Within optB88-vdW, zirconium tin telluride (ZrSnTe₄) (P2/m) (remark: doubtful) is found to have a density of states within about 0.2 eV of the Fermi level of 0.519 states/eV per atom.

Ca2AlSb (Amm2) was studied in LDA, where its density of states within about 0.2 eV of the Fermi level equals 0.698 states/eV per atom, its mean Fermi velocity equals 3.274 10⁵ m/s, its shear modulus (Hill average) equals 27.76 GPa, its Young's modulus (Hill average) equals 69.00 GPa, its Poisson's ratio (Hill average) equals 0.243 and its longitudinal speed of sound in a polycrystal equals 4.800 km/s.

ordered AlTe₀.₅S₀.₅ (Fmmm) (lattice parameters set to Ga₂TeS values) was studied in LDA, where its density of states within about 0.2 eV of the Fermi level equals 0.105 states/eV per atom.

Within WC, tantalum niobium molybdenum phosphide (Ta₂NbMoP₄) (P3m1) (ε_biax = +3% in the (0001) plane) is found to have a density of states within about 0.2 eV of the Fermi level of 0.289 states/eV per atom, an energy relative to the unstrained cell of 24.34 meV/atom and a mean in-plane stress, positive in tension of 8.273 GPa.

Within PBE, Ni2PI (Pmn21) (on the lattice of Cr2PI) is found to have a density of states within about 0.2 eV of the Fermi level of 0.630 states/eV per atom.

NaCl-type LaSb (+2% (001) biaxial strain, out-of-plane dimension fixed) was studied in rSCAN (remark: doubtful), where its density of states within about 0.2 eV of the Fermi level equals 0.069 states/eV per atom.

Within PBEsol, Pd5Cu2 (C2/m) is found to have a density of states within about 0.2 eV of the Fermi level of 1.275 states/eV per atom.

Within RPBE, CoAu₂Cu intermetallic (C2/m) (ε_biax = -1% in the (100) plane) is found to have a density of states within about 0.2 eV of the Fermi level of 0.951 states/eV per atom, a mean Fermi velocity of 2.819 10⁵ m/s, a spin polarisation near the Fermi level of -70.80 %, a largest spin moment on one atom of 1.853 μB, an energy relative to the unstrained cell of 2.470 meV/atom and a mean in-plane stress, positive in tension of -2.607 GPa.